Calculated properties

Task: estimate the DFT-PBEsol result for CsRbPdCl6 [No. 216].
Answer: optical anisotropy Δn (n_e − n_o) 0.000

Task: estimate the DFT-PBE result for ZnCdIn4O8 [F-43m].
Answer: optical anisotropy Δn (n_e − n_o) 0.000

Q: What does DFT-PBEsol give for vacancy-ordered double perovskite Rb2PdCl6 [Fm-3m]?
A: The optical anisotropy Δn (n_e − n_o) is 0.000.

Q: What does DFT (LDA) give for ordered Zn0.25Cd0.75Te [No. 215]?
A: The optical anisotropy Δn (n_e − n_o) is 0.000.

Task: estimate the DFT-PBE result for ordered Cd0.25Zn0.75Se [No. 215].
Answer: optical anisotropy Δn (n_e − n_o) 0.000

Q: What does DFT-PBEsol give for Cu4OSe [P-43m]?
A: The optical anisotropy Δn (n_e − n_o) is 0.000.

Task: estimate the PBEsol+D3(BJ) result for AlAs.
Answer: optical anisotropy Δn (n_e − n_o) 0.000

Task: estimate the DFT-PBEsol result for Zn4HfSnO8 [No. 216].
Answer: optical anisotropy Δn (n_e − n_o) 0.000

Task: estimate the DFT-PBE result for B4SbAs3 [P-43m].
Answer: optical anisotropy Δn (n_e − n_o) 0.000

Task: estimate the DFT-PBE result for spinel MgRh2O4.
Answer: optical anisotropy Δn (n_e − n_o) 0.000

Q: What does DFT-PBEsol give for Ti4Pt4SiGe3 [No. 215]?
A: The optical anisotropy Δn (n_e − n_o) is 0.000.

Task: estimate the DFT-PBEsol result for zinc-blende CdTe [F-43m].
Answer: optical anisotropy Δn (n_e − n_o) 0.000

Task: estimate the DFT-PBE result for ordered Al0.75In0.25Sb [No. 215].
Answer: optical anisotropy Δn (n_e − n_o) 0.000

Q: What does DFT-PBEsol give for CsRbCd2Br6 [Fm-3m]?
A: The optical anisotropy Δn (n_e − n_o) is 0.000.

Q: What does DFT-PBE give for Li4Zn4AsP3 [No. 215]?
A: The optical anisotropy Δn (n_e − n_o) is 0.000.

Q: What does DFT-PBE give for SrCaSn2O6 [No. 225]?
A: The optical anisotropy Δn (n_e − n_o) is 0.000.